Calculated properties

Ge1 Sb4 Se8 Sn1, freestanding sheet by LDA (remark: doubtful) => work function 5.55 eV